First-principles data

Task: estimate the r2SCAN+rVV10 result for CaO₆S₂ in No. 146.
Answer: elastic constant C15 0.9 GPa

Task: estimate the r2SCAN+U result for AlCoIrO₆ in No. 163.
Answer: magnetic moment per atom 0.0 Bohr magnetons per atom

Q: What does DFT-r2SCAN give for ordered TiGa₀.₂Al₀.₈ in No. 123?
A: The mean Ti Bader volume is 12.8 Å³, the mean Ga Bader volume is 19.1 Å³ and the mean Al Bader volume is 19.1 Å³.

Q: What does DFT-r2SCAN give for Pu₅Si₃ in No. 140?
A: The 6d-projected electron count per Pu site in the occupied bands is 2.3, the normalized first moment of the occupied Pu 6d projected density of states about E_F is -2.53 eV, the 5f-projected electron count per Pu site in the occupied bands is 5.4, the normalized first moment of the occupied Pu 5f projected density of states about E_F is -1.07 eV, the 3p-projected electron count per Si site in the occupied bands is 2.5 and the normalized first moment of the occupied Si 3p projected density of states about E_F is -2.09 eV.

Task: estimate the DFT-r2SCAN result for MgPt₂SrZn₂ in No. 164.
Answer: B_0 79 GPa

Task: estimate the DFT-r2SCAN result for KIrZnH6 in P312.
Answer: conduction-band density-of-states effective mass 1.3 m_0, effective conduction band density of states (300 K) 3.9e+19 cm⁻³, energy distance from the lowest conduction band to the next 1.81 eV, effective mass of a hole (m*_h) 1.4 m_0, effective hole mass for density of states calculations 2.2 m_0 and effective density of states in the valence band at room temperature 8e+19 cm⁻³

Q: What does DFT-r2SCAN give for In₄IrNiY₂ in No. 38?
A: The EFG tensor eigenvalue V_zz for Ni is 1.94 ×10²¹ V/m², the EFG asymmetry (Ni) is 0.80, the magnitude of e²qQ/h at the Ni site is 7.60 MHz and the highest zero-field quadrupole resonance frequency of the Ni nuclei is 4.18 MHz.

Q: What does DFT-r2SCAN give for B₂FeRh₃Ru₂Sc₂ in No. 55?
A: The 3d-projected electron count per Sc site in the occupied bands is 1.8, the normalized first moment of the occupied Sc 3d projected density of states about E_F is -2.55 eV, the 3d-projected electron count per Fe site in the occupied bands is 6.4, the normalized first moment of the occupied Fe 3d projected density of states about E_F is -3.60 eV, the 4d-projected electron count per Ru site in the occupied bands is 7.4 and the normalized first moment of the occupied Ru 4d projected density of states about E_F is -2.45 eV.